Calculated properties

We ran r²SCAN+rVV10 on the reaction Hf* + 4 F* + 4 HNMe2(g) → Hf vacancy + Hf(NMe2)4(g) + 4 HF(g) at a top Hf atom (originally bonded to 6 F; already out on the surface, 6.3 Å from its lattice site) on fluorinated monoclinic HfO2(-111), with 18.3 F per nm² (in a rebuilt form of the surface, 1.31 nm² cell) (remark: this method missed its lab check on which materials etch; the surface has many rebuilt forms, and lower ones may exist; the surface is metastable, as it has a lower form) and found that its overall reaction energy per atom removed is 7.37 eV.
When the reaction Ga* + 3 F* + Zn(C2H5)2(g) → Ga vacancy + GaF2(C2H5)(g) + ZnF(C2H5)(g) at a top Ga atom (originally bonded to 5 F) on amorphous GaF3 (1.39 nm² cell) is calculated with RPBE//r²SCAN+rVV10 (remark: r2SCAN+rVV10 missed its lab check on which materials etch; one site of one small amorphous model), the overall reaction energy per atom removed is 0.96 eV.
When the reaction La* + 3 Cl* + 2 H(Me2amd)(g) → La vacancy + LaCl(Me2amd)2(g) + 2 HCl(g) (Me2amd = N,N'-dimethylacetamidinate) at a top La atom (originally bonded to 8 Cl) on LaCl3(10-10) (1.96 nm² supercell) is calculated with ωB97M-V//r²SCAN+rVV10 (remark: r2SCAN+rVV10 missed its lab check on which materials etch), the overall reaction energy per atom removed is 6.11 eV.
When the reaction Li* + F* + CH3SH(g) → Li vacancy + Li(SCH3)(g) + HF(g) at a top Li atom (originally bonded to 5 F) on LiF(100) (1.18 nm² supercell) is calculated with rev-vdW-DF2//r²SCAN+rVV10 (remark: r2SCAN+rVV10 missed its lab check on which materials etch), the overall reaction energy per atom removed is 4.65 eV.
We ran rev-vdW-DF2//r²SCAN+rVV10 on the etch reaction AlF3(s) + 2 iPrOH(g) → AlF(OiPr)2(g) + 2 HF(g) of bulk AlF3 (R-3c) (remark: only r2SCAN+rVV10 has a lab check's verdict) and found that its overall reaction energy per atom removed is 3.75 eV.
When the reaction Hf* + 4 F* + 4 HBr(g) → HfBr4(g) + 4 HF(g) at the added Hf atom (originally bonded to 6 F) on HfF4 (100) with one HfF4 unit added (1.52 nm² supercell) is calculated with HSE06-D3(BJ)//r²SCAN+rVV10 (remark: r2SCAN+rVV10 missed its lab check on which materials etch), the overall reaction energy per atom removed is 2.10 eV.
When the reaction Al* + 3 F* + 3 CH3COOH(g) → Al vacancy + Al(CH3COO)3(g) + 3 HF(g) at a top Al atom (originally bonded to 3 F and 3 O) on F-terminated α-Al2O3(0001) (10.2 F/nm²) (rebuilt surface geometry, in-plane cell area 1.37 nm²) is calculated with rev-vdW-DF2//r²SCAN+rVV10 (remark: r2SCAN+rVV10 missed its lab check on which materials etch; the surface has many rebuilt forms, and lower ones may exist), the overall reaction energy per atom removed is 3.85 eV.